{"compound": "AlMn2C", "space_group": "P6_3/mmc, hexagonal", "system": "double counting: fixed, bands: r2scan, kelvin: 600", "method": "r2SCAN+DMFT at 600 K with a fixed double counting, paramagnetic", "paramagnet's gap by DMFT [eV]": 0.0, "lasting local moment by DMFT [μB]": 1.22, "instantaneous local moment by DMFT [μB]": 2.24}
{"compound": "FeSe2", "space_group": "P-3m1, trigonal", "system": "double counting: fixed, kelvin: 600", "method": "PBEsol+DMFT at 600 K with a fixed double counting, paramagnetic", "paramagnet's gap by DMFT [eV]": 0.0, "mass enhancement by DMFT": 2.90, "electronic heat capacity coefficient γ by DMFT, per formula unit [mJ/(mol K²)]": 41.8, "paramagnet's largest lasting local moment along one axis by DMFT [μB]": 1.50, "largest instantaneous local moment along one axis by DMFT [μB]": 2.17, "measured": "FeSe2 (Pnnm): band gap = 0.9 eV"}
{"compound": "Ti8C3N2", "space_group": "C2/m, monoclinic", "method": "r2SCAN+DMFT at 600 K with a fixed double counting, paramagnetic", "paramagnet's gap by DMFT [eV]": 0.0, "mass enhancement by DMFT": 1.15}
{"compound": "V3CS2", "space_group": "R-3m, rhombohedral", "system": "double counting: fixed, bands: pbesol, kelvin: 600", "method": "PBEsol+DMFT at 600 K with a fixed double counting, paramagnetic", "paramagnet's gap by DMFT [eV]": 0.0, "mass enhancement by DMFT": 2.85, "electronic heat capacity coefficient γ by DMFT, per formula unit [mJ/(mol K²)]": 31.3, "paramagnet's largest lasting local moment along one axis by DMFT [μB]": 1.77, "largest instantaneous local moment along one axis by DMFT [μB]": 2.42}